First-principles data

With HSE06 + SOC, we obtain for holes in HfRuIrAl (F-43m) a Seebeck coefficient at 300 K (doping 1e+18 per cm³) of 350 μV/K, a Seebeck coefficient at 300 K (doping 1e+19 per cm³) of 164 μV/K and a Seebeck coefficient at 300 K (doping 1e+20 per cm³) of 53 μV/K.
Calculations on electrons in ZnGa2S4 (P-42m) with HSE06 + SOC yield a Seebeck coefficient at 300 K (doping 1e+18 per cm³) of -308 μV/K, a Seebeck coefficient at 300 K (doping 1e+19 per cm³) of -132 μV/K and a Seebeck coefficient at 300 K (doping 1e+20 per cm³) of -44 μV/K.
With r²SCAN + SOC, we obtain for holes in Pb2(SeO4)F2 (C2/c) a Seebeck coefficient at 300 K (doping 1e+18 per cm³) of 598 μV/K, a Seebeck coefficient at 300 K (doping 1e+19 per cm³) of 400 μV/K, a Seebeck coefficient at 300 K (doping 1e+20 per cm³) of 202 μV/K and a Seebeck coefficient at 300 K (doping 1e+21 per cm³) of 41 μV/K.
With HSE06 + SOC, we obtain for electrons in ZnBeS2 (Pmc21) a Seebeck coefficient at 300 K (doping 1e+18 per cm³) of -501 μV/K, a Seebeck coefficient at 300 K (doping 1e+19 per cm³) of -306 μV/K, a Seebeck coefficient at 300 K (doping 1e+20 per cm³) of -138 μV/K and a Seebeck coefficient at 300 K (doping 1e+21 per cm³) of -50 μV/K.